Within PBEsol, O diffusion along the Ir Σ5(001) twist GB (fcc) (remark: the same calculation in r2SCAN missed its lab check) is found to have an energy change on segregation from the lowest-energy site in bulk Ir (negative if energetically favourable) of -1.53 eV.